Within r2SCAN+rVV10, a Cl atom (in AlCl2; bonded to Al; accepting 3 H bonds from N; one of 2 alike) of the adsorbed product of the step N-H* + AlCl3 → N-AlCl2* + HCl on (10-10) surface of AlN with one NH2 group bound to each outermost aluminum atom and one hydrogen atom to each outermost nitrogen atom (at a coverage of 1.08/nm²) (remark: the product may have lower forms) is found to have a bond length d(Cl-Al) of 2.16 Å, a shortest HB length rHB (H to acceptor, accepted from N–H) of 2.40 Å and a vertical position with respect to the top non-H surface atom prior to adsorption of 1.3 Å.